| Compound | Space group | Case | Method | Remark | Substitution energy E<sub>sub</sub> [eV] |
|---|---|---|---|---|---|
| CoNi<sub>2</sub>Cu<sub>2</sub> | No. 164 | substitutional Pd on the Co site, site fraction 1/7 | HSE06 hybrid DFT | doubtful: the cell isn't fully relaxed | -3.09 |
| Sr<sub>2</sub>AuAg<sub>3</sub>Al<sub>4</sub> | No. 21 | substitutional In on the Al site (site 2 of 3), site fraction 1/12 | DFT (PBEsol) | - | -0.03 |
| Na<sub>2</sub>MnTiS<sub>4</sub> | No. 10 | substitutional Ag on the Mn site, site fraction 1/4 | SevenNet-0 (machine-learned potential) | - | 1.44 |
| K2NbSnO6 | Fm-3m | As substituting for Sn, 1 in 4 | DFT (PBEsol) | - | 0.42 |
| Th<sub>3</sub>N<sub>4</sub> | No. 166 | substitutional Y on the Th site (4-fold site), site fraction 1/21 | DFT (PBEsol) | - | 1.26 |
| Pt2AgGa | P4/mmm | Ge substituting for Ga, 1 in 8 | SOGGA | doubtful: it includes the strain energy of another functional's geometry | 0.74 |
| Y2Rh3GaGe4 | P-4m2 | In substituting for Ga, 1 in 4 | r2SCAN+rVV10+SOC | doubtful: it includes the strain energy of another functional's geometry | 0.31 |
| MgZr2N3 | Pnma | Cd substituting for Mg, 1 in 8 | r2SCAN+SOC | doubtful: it includes the strain energy of another functional's geometry | 3.32 |
| SrAuP | No. 194 | substitutional Pb on the Au site, site fraction 1/8 | DFT-LDA | doubtful: it includes the strain energy of another functional's geometry | 2.11 |
| PtSbTe | P213 | Bi substituting for Pt, 1 in 8 | SevenNet-0 (machine-learned potential) | - | 1.45 |
| Hf<sub>2</sub>MnCo<sub>3</sub> | No. 166 | substitutional Cu on the Co site, site fraction 1/12 | MACE-MPA-0 (machine-learned potential) | - | 0.56 |
| ordered Hf<sub>0.5</sub>Zr<sub>0.5</sub>Ga | No. 9 | substitutional Si on the Ga site (next to 2 Ga, 3 Hf and 4 Zr), site fraction 1/16 | BEEF-vdW | doubtful: it includes the strain energy of another functional's geometry | -0.74 |